According to r2SCAN + spin-orbit coupling, PtSn4 in Ccce (r2SCAN structure, axes c < a < b) has a G/A (ballistic) across (001) of 0.265 ×10¹⁵ S/m², a G/A (ballistic) across (100) of 0.246 ×10¹⁵ S/m², a G/A (ballistic) across (010) of 0.254 ×10¹⁵ S/m², a G/A (ballistic) across (110) of 0.253 ×10¹⁵ S/m², a G/A (ballistic) across (101) of 0.260 ×10¹⁵ S/m² and a G/A (ballistic) across (011) of 0.277 ×10¹⁵ S/m².

According to LAK, hexagonal GaSrGe in P63/mmc, no. 194 (r2SCAN lattice parameters and atomic positions) has a G/A (ballistic) across (0001) of 0.307 ×10¹⁵ S/m², a G/A (ballistic) across (10-10) of 0.210 ×10¹⁵ S/m², a G/A (ballistic) across (11-20) of 0.208 ×10¹⁵ S/m² and a G/A (ballistic) across (10-11) of 0.218 ×10¹⁵ S/m².

According to HSE06 hybrid DFT, Y2Ru3Ge5 in Ibam (r2SCAN structure, axes c < a < b) (remark: this method found a gap on its coarse mesh, which may be false) has a G/A (ballistic) across (111) of 0.110 ×10¹⁵ S/m².

According to r2SCAN meta-GGA, orthorhombic CuNi2Ti in Pmmn, no. 59 (with lattice parameters ordered a < b) (remark: not checked against measurements) has a G/A (ballistic) across (111) of 0.632 ×10¹⁵ S/m² and an orientation-averaged ballistic conductance per unit area of 0.637 ×10¹⁵ S/m².